Simulation summary

| formula | space group | system | functional | remark | result |
|---|---|---|---|---|---|
| interstitial Mo in organosilicate glass (SiCOH) with a CH3/Si ratio of 2/3 | - | charge state q = +1, arithmetic mean over cells | r2SCAN meta-GGA | the glass is a bond-switching model | QTAIM charge of Mo at the transition state of migration 0.96 e; glass strain energy at the top of the migration barrier 1.37 eV |
| gallium(III) nitride (GaN) | - | Sc substitutional on Ga next to a B substitutional on Ga, charge +1, spin 1/2, about Cs symmetry, nucleus: N with 4 Ga at 1.93 to 1.96 Å, 2.98 Å from the atom with the most spin, mean of 2 alike | DD-PBE0 on HSE06 geometries | - | a_iso(¹⁴N) 3.54 MHz; dipolar hyperfine coupling T of ¹⁴N (A∥ = A_iso + 2T) 2.79 MHz; ¹⁴N NQCC 0.18 MHz; net unpaired spin inside the atomic Voronoi polyhedron 0.049 electrons |
| a-In–Ga–Zn–O with cation ratio In:Ga:Zn = 3:2:1 | - | O atom (bonded to 1 In and 2 Ga; 3.44 Å from the defect) at an O vacancy with two H 2.1 and 4.1 Å away (charge +2; as one H on metal and a hydroxyl; the missing O was bonded to 1 In and 2 Ga; the metals nearest to the vacant site are Ga at 2.4 Å, In at 2.5 Å, Ga at 2.6 Å, In at 3.2 Å and In at 3.3 Å) | r2SCAN meta-GGA | such values missed their lab check; a learned potential made the glass | ¹⁷O quadrupole coupling C_Q (eQV_zz/h) 4.14 MHz; EFG asymmetry parameter η 0.68 |
| cubic yttrium(III) oxide | - | Bi substitutional on Y, 6-fold O-coordinated Y site, mean distance 2.28 Å, total magnetic moment 1 μB for q = -1 and 0 μB for q = -2, metastable configuration for q = -2 | DD-r²SCAN | one charge is never the lowest (negative U); such values missed their lab check | ΔE_rel at q = -1, initial geometry q = -2 1.29 eV; Huang–Rhys S of the final charge state -1 after a vertical transition at the geometry of charge state -2 76; effective phonon energy at charge -1, -1/-2 configuration coordinate 14 meV; ΔE_rel at q = -2, initial geometry q = -1 1.36 eV; Huang–Rhys S of the final charge state -2 after a vertical transition at the geometry of charge state -1 71; effective phonon energy at charge -2, -1/-2 configuration coordinate 16 meV |
| CoCl_ad on the CoSi(100) facet terminated by both Co and Si in the presence of 20.5 preadsorbed cobalt atoms per nm² | - | surface cell area 1.17 nm² | rev-vdW-DF2 | - | minimum Co(ads)-Co(surf) bond distance 2.25 Å; nearest-neighbour Cl_ads–Co_surf distance 2.34 Å; Co–Cl bond distance in the adsorbate 2.31 Å |
| reaction 3 MoO2Br2(g) + 2 Si2H6(g) → Mo(s) + 2 MoOBr3(g) + 4 SiO(g) + 6 H2(g) | - | - | ωB97M-V with measured sublimation enthalpies | this method missed its lab check | ΔH_rxn(298 K) 2.78 eV |
| rutile germanium oxide | P4₂/mnm, no. 136 | Os substitutional on Ge, spin state with total moment 3 μB for defect charge +1 and 2 μB for defect charge 0 | HISS | the spin is unsure; such barriers missed their lab check, and real ones can be far lower | classical activation energy for electron capture at charge +1, from the CC diagram 1.37 eV; Marcus activation energy for electron capture by the defect in charge state +1 1.35 eV; classical barrier to hole trapping by the defect in charge state 0, from configuration-coordinate curves 0.65 eV; Marcus barrier for hole capture in charge state 0 0.63 eV |
| the reaction CH3CH2CH2* → CH3CH2CH* + H* on Al/Cu-terminated θ-CuAl2(101) | - | - | harmonic transition-state theory on rev-vdW-DF2 | this method missed its lab check on barriers | base-10 logarithm of the forward reaction rate constant in s⁻¹ at 200 °C 0.5; base-10 logarithm of the forward reaction rate constant in s⁻¹ at 300 °C 2.6; base-10 logarithm of the forward reaction rate constant in s⁻¹ at 400 °C 4.1; log10 k_b (s⁻¹ per site, unit coverages) at 300 °C 6.8 |
| amorphous SiO2 with 4.1 OH per nm² | - | C atom (in C2H6NSi; bonded to 3 H and N) of the adsorbed product of the step O-SiH(NMe2)2* → O-SiH(NMeCH2)* + HNMe2 (earlier: SiH(NMe2)3 binds at O-H and loses NMe2 as HNMe2), coverage 0.69 per nm² | r²SCAN ΔSCF on r²SCAN+rVV10 geometries | not checked against measurements; one small patch, and a learned potential made the glass; the surface is metastable, as it has a lower form; the product may have lower forms | ΔE_B(C 1s) relative to gas-phase 3DMAS (C bound to 3 H and N) 0.25 eV |
| BAs (F-43m) with C on 6.25% of the B sites (2.3×10²¹ cm⁻³) | - | periodic array of neutral dopants, at the undoped r2SCAN lattice, no spin-orbit coupling | TASK on r²SCAN geometries | the same calculation in HSE06 missed its lab check; the band is ill-defined at some k-points; the mass is rough, as the band is strongly mixed | electron effective mass from the plasma frequency 0.436 m_0; Drude plasma frequency 2.69 eV |
| H-covered InN(0001) | - | reaction AlCl3(g) + H* → AlCl2* + HCl(g) (exchange with a surface group; the molecule's Cl atom bonds to the surface group's H atom, and the rest of the molecule stays on the surface) at a surface In atom, H on three top atoms in four, 1.30 nm² cell | rev-vdW-DF2//r²SCAN+rVV10 | not checked against measurements | adsorption energy before reaction (negative if bound) -1.47 eV; E(separated products) − E(separated reactants) -0.21 eV; reaction energy ΔE, separated reactants → adsorbed products (before desorption) -0.40 eV; E_des (product) 0.19 eV |
| clean InP(110) surface with an adsorbed Zn_4 cluster | - | minimum-energy configuration found, non-reacted with the surface | r²SCAN+rVV10 | this method missed its lab check; the intact adatom is only metastable; the flat form isn't level | −E_form per atom of the adsorbed cluster, relative to isolated adatoms (positive = stable) 0.00 eV |
| Ta(110) with 4.9 Cl/nm² on the terrace | - | etch step *TaOCl2 + *Cl → TaOCl3(g) (the Ta is an adatom, and takes Cl from the terrace), 1.23 nm² surface cell | RPBE//r²SCAN+rVV10 | not checked against measurements; a higher saddle may lie on the way | E_a 0.57 eV; transition-state energy relative to the adsorbed products 0.15 eV; E_a,overall (largest rise from any state to a later one, incl. desorption) 1.97 eV |
| monoclinic HfO2 | P21/c | Ti on Hf's site next to Zr on Hf's site, charge 0, atom: Ti with 7 O at 1.89 to 2.31 Å, part of the defect | r2SCAN meta-GGA | - | net Bader charge on Ti in the ground state 2.32 e |
| gaseous SiH2Ph | - | name: dihydrido(phenyl)silicon | G0W0@ωB97X-D3(BJ)//ωB97X-D3(BJ) | not checked against measurements | BE of occupied level 1 (levels counted from the highest, degeneracies grouped) 7.8 eV; BE of occupied level 2 (levels counted from the highest, degeneracies grouped) 9.4 eV; BE of occupied level 3 (levels counted from the highest, degeneracies grouped) 9.9 eV; BE of occupied level 4 (levels counted from the highest, degeneracies grouped) 11.4 eV; BE of occupied level 5 (levels counted from the highest, degeneracies grouped) 12.3 eV; BE of occupied level 6 (levels counted from the highest, degeneracies grouped) 12.4 eV |
| bare Co(0001) | - | Cl atom (in ClHSi; bonded to Si) of reacted SiH3Cl (split into ClH2Si (on Co) and H (on Co)), coverage 1.19 per nm² | RPBE ΔSCF on r²SCAN+rVV10 geometries | its lab check passed, but had no case like this; other products may be lower | Cl 2p3/2 core-level binding energy relative to E_F (calibrated against one experimental peak) 199.42 eV |
| Pca2₁ Hf₀.₂₅Zr₀.₇₅O₂ with 6.25% Al on cation sites, compensated by vacancies on 1.56% of O sites | - | stress-free, one SQS (Zr₂₃Hf₇Al₂O₆₃), homogeneous switching, polar layers become spacers and spacers become polar | DFT (PBEsol) | the same calculation in r2SCAN+rVV10 missed its lab check; real films switch at far lower fields | intrinsic coercive field for forward switching, from the steepest slope of the energy path 6.9 MV/cm; E_c (intrinsic, max. path slope, backward) 4.0 MV/cm |
| methyl-terminated OSG (SiCOH) with Me/Si ≈ 0.33 (Si₃₀C₁₀O₅₅H₃₀ cell) | - | reaction Si-O + H2S → Si-SH + H-O of one molecule with one Si-O bond, local geometry of one 1.63 Å bond selected for low product-state energy: target Si linked to 3 O and 1 C, outgoing O to 2 Si with a bridging angle of 151° | r²SCAN+rVV10 | this method missed its lab check on reaction energies; the glass is a bond-switching model | ΔE_r with respect to the isolated gas molecule and the empty glass host (exothermic if < 0) -0.02 eV |
| a-In–Ga–Zn–O with cation ratio In:Ga:Zn = 1:3:2 | - | O atom (neighbours Ga at 1.85 Å (which has 4 O), Ga at 1.90 Å (3 O), In at 2.16 Å (5 O), Zn at 2.40 Å (5 O); 3.81 Å from the defect) at an O vacancy holding one H (charge 0; as H on metal; the missing O was bonded to 2 Ga and 1 Zn; nearest metals Ga at 2.0 Å, Zn at 2.0 Å, Ga at 2.1 Å, Ga at 3.4 Å and Zn at 3.9 Å) | LAK on r²SCAN geometries | not checked against measurements; a learned potential made the glass; this form is never the stable one in HSE06 | ¹⁷O isotropic hfcc -61.6 MHz; smallest-magnitude principal value of the ¹⁷O hyperfine tensor -51.7 MHz; intermediate-magnitude principal value of the ¹⁷O hyperfine tensor -51.9 MHz; principal ¹⁷O HFCC (largest in magnitude) -81.2 MHz |
| C | Fd-3m | Tc on C's site, charge 0, spin 1/2, about D2d symmetry, nucleus: C with 3 C at 1.50 to 1.51 Å and 1 Tc at 1.83 Å, 1.83 Å from the atom with the most spin, mean of 4 alike | HSE06 hybrid DFT | - | smallest-magnitude principal value of the ¹³C hyperfine tensor -13.8 MHz; intermediate-magnitude principal value of the ¹³C hyperfine tensor -15.6 MHz; A(¹³C) principal value (largest in magnitude) -16.1 MHz; core polarisation term of the ¹³C isotropic HFCC 2.78 MHz |
| Al3Sc | Pm-3m | L12 structure, in biaxial tension in (110), equal strains in the plane, free along its normal | DFT (PBEsol) | - | average in-plane true stress at 0.8% biaxial strain 1.70 GPa; average in-plane true stress at 2% biaxial strain 3.99 GPa; average in-plane true stress at 4% biaxial strain 7.17 GPa; average in-plane true stress at 6% biaxial strain 9.82 GPa; average in-plane true stress at 8% biaxial strain 11.8 GPa; average in-plane true stress at 10% biaxial strain 13.1 GPa |
| CF₂ adsorbed on AlN(10-10) with one OH on each top Al and one H on each top N | - | molecular adsorption, coverage 1.08 nm⁻² | r²SCAN+rVV10 | not checked against measurements; the surface is metastable, as it has a lower form; at best metastable, as a reacted form is lower in r2SCAN+rVV10 | adsorption energy, defined as E(adsorbate/surface) − E(surface) − E(free adsorbate) -0.48 eV |
| alpha-aluminium oxide | - | O vacancy next to a Zn substitutional on Al, charge 0, spin 1/2, about C1 symmetry, nucleus: Al with 5 O at 1.80 to 1.96 Å, 3.33 Å from the atom with the most spin | HSE06 hybrid DFT | the isotropic part lacks core polarization | smallest-magnitude principal component of A(²⁷Al) 24.9 MHz; intermediate-magnitude principal value of the ²⁷Al hyperfine tensor 25.0 MHz; largest-magnitude principal value of the ²⁷Al hyperfine tensor 42.9 MHz |
| an O vacancy in amorphous In-Nb oxide (In:Nb = 5:1) | - | Fermi level at the conduction band minimum, against ½O2 | DD-PBE0 | a learned potential made the glass; not checked against measurements; single trapped electrons weren't searched, and may be lower in hybrids; some of its traps are shallow in r2SCAN, and may ionise in a larger cell; at some sites another trap is over 1 eV lower | SD of E_form over sites (charge state 0) 0.64 eV |